Simulation summary

Compound; Symmetry; Case; Method; Remark; Result
HfSiO4; I41/amd; P on Si's site, in the growth that favours it most, with chemical potentials relative to the elements of 0 eV for P and -2.22 eV for Si; r²SCAN with HSE06 band edges; not checked against measurements; "formation energy with Fermi level at valence band top (charge +1) -3.88 eV; formation energy with Fermi level at valence band top (charge -1) 7.39 eV; formation energy with Fermi level in mid gap -0.26 eV"
polar orthorhombic hafnium(IV) oxide; Pca2_1, no. 29; P_Hf, optimal growth conditions for doping, P at 0 eV and Hf at -4.22 eV on a chemical-potential scale where the pure elements are 0; r²SCAN with HSE06 band edges; not checked against measurements; "formation energy with Fermi level at valence band top (charge +1) 0.05 eV; formation energy with Fermi level at valence band top (charge 0) 3.58 eV; formation energy with Fermi level at valence band top (charge -1) 6.49 eV; formation energy with Fermi level in mid gap 3.09 eV"
β-carborundum; -; Te_C, optimal growth conditions for doping, Te at -0.21 eV and C at -0.59 eV on a chemical-potential scale where the pure elements are 0; r²SCAN with HSE06 band edges; "not converged with the cell's size; an unsure finite-size correction; not checked against measurements"; "formation energy with Fermi level at valence band top (charge +2) 3.33 eV; formation energy with Fermi level in mid gap 5.55 eV"
magnesium monoxide; Fm-3m, no. 225; Pd_Mg, chemical potentials referenced to the elemental phases; hybrid DFT (HSE06); "a hybrid suits this metal reservoir poorly; not checked against measurements"; formation energy with Fermi level at valence band top (charge -2) 15.88 eV
cubic boron monoarsenide; F-43m, no. 216; Ta_B, optimal growth conditions for doping, Ta at -1.83 eV and B at -0.24 eV on a chemical-potential scale where the pure elements are 0; r²SCAN with HSE06 band edges; "the defect may not keep this charge in a larger cell; an unsure finite-size correction; not checked against measurements"; formation energy with Fermi level at valence band top (charge -3) 12.49 eV
cubic indium monoarsenide; F-43m, no. 216; Rh_In, optimal growth conditions for doping, Rh at -0.82 eV and In at -0.27 eV on a chemical-potential scale where the pure elements are 0; r²SCAN+rVV10 with HSE06 band edges; "a lower state may be missing; not checked against measurements"; "formation energy with Fermi level at valence band top (charge +1) 2.12 eV; formation energy with Fermi level at valence band top (charge 0) 2.51 eV; formation energy with Fermi level in mid gap 2.34 eV"
hexagonal La2O3; P-3m1; interstitial Zn, in the growth that favours it most, with chemical potentials relative to the elements of 0 eV for Zn; r²SCAN with HSE06 band edges; "a lower state may be missing; not checked against measurements"; "formation energy with Fermi level at valence band top (charge +2) -2.95 eV; formation energy with Fermi level at valence band top (charge +1) 0.68 eV; formation energy with Fermi level at valence band top (charge 0) 4.13 eV; formation energy with Fermi level at valence band top (charge -1) 9.06 eV; formation energy with Fermi level at valence band top (charge -3) 18.15 eV; formation energy with Fermi level at valence band top (charge -4) 23.41 eV"
zinc-blende InP; F-43m; interstitial Na, in the growth that favours it most, with chemical potentials relative to the elements of -0.6 eV for Na; r²SCAN+rVV10 with HSE06 band edges + a hydrogenic model with r²SCAN's band mass; "a lower state may be missing; not checked against measurements"; formation energy with Fermi level at valence band top (charge 0) 1.22 eV